Computed values

monoclinic PoTe3Cl4 [Cm] by rVV10 => formation energy per atom -0.50 eV per atom
trigonal GeSn2C3 [P3m1] by hybrid DFT (HSE06) => calculated minimum direct energy gap 2.068 eV
tetragonal TaCr7 [I4/mmm] by DFT (r2SCAN) (remark: doubtful: a missing or small moment may come from starting with too little spin, or none) => formation energy per atom 0.28 eV per atom
orthorhombic V6Cu3Ag [Amm2] by DFT (r2SCAN) => average bond length from Cu to its 13 closest atoms 2.731 Å
Al4N2PAs [I-42m] by WC => formation energy per atom -0.75 eV per atom
cubic Ba2CrNbO6 [Fm-3m] by DFT (r2SCAN) (remark: not the ground state) => volume 13.1 Å3/atom
Pb3SnTe4 [R-3m] by optB88-vdW (remark: doubtful) => average electron effective mass 0.13 m₀
Pt4Pd6LiCu [I4/mmm] by SevenNet-0 (machine-learned potential) => volume 14.8 Å3/atom
rhombohedral SnTe [R-3m], -0.75% biaxial strain in the (0001) plane by r2SCAN+rVV10 (remark: without LO-TO splitting) => highest Γ-point phonon frequency 171 cm-1
orthorhombic La4CuIn3 [Pmm2] by HSE12s => density of states within about 0.2 eV of the Fermi energy 0.823 states/eV per atom
CrCo2Al [Fm-3m], +2% biaxial strain in the (001) plane by DFT (PBEsol) (remark: without LO-TO splitting) => highest Γ-point phonon frequency 365 cm-1
rhombohedral MoSeTe [R3m] by r2SCAN+rVV10 => formation energy per atom -0.50 eV per atom